{"formula": "CrNi4", "sg": "I4/m, tetragonal", "xc": "PET-OMat-S (machine-learned potential)", "volume [Å³ per atom]": 11}
{"formula": "KNa2ZnH5", "sg": "Immm, orthorhombic", "xc": "TASK", "mean electron mass [electron masses]": 0.41}
{"formula": "Zr2Se", "sg": "P-3m1, trigonal", "case": "on the lattice of Zr2S", "xc": "HSE12s", "lowest optical phonon at the zone centre (negative if imaginary) [cm⁻¹]": 157.4}
{"formula": "Y2Pt3Cu", "sg": "R-3m", "xc": "MACE-MPA-0 (machine-learned potential)", "shear modulus (Hill average) [GPa]": 52.75, "Young's modulus (Hill average) [GPa]": 140.4, "elastic constant C11 [GPa]": 230.6, "elastic constant C12 [GPa]": 95.87, "elastic constant C13 [GPa]": 92.50, "elastic constant C33 [GPa]": 223.5}
{"formula": "InAlO3", "sg": "R3c, rhombohedral", "xc": "DFT-HSE06", "energy of formation [eV per atom]": -2.4}
{"formula": "Hg7Se6Te", "sg": "R3m, rhombohedral", "xc": "DFT-r2SCAN", "energy of formation [eV per atom]": -0.2}
{"formula": "NaCaP", "sg": "F-43m, cubic", "xc": "mBEEF", "mean electron mass [electron masses]": 0.72}
{"formula": "BaSr2Zn", "sg": "P4/mmm", "xc": "DFT-r2SCAN", "volume [Å³ per atom]": 44}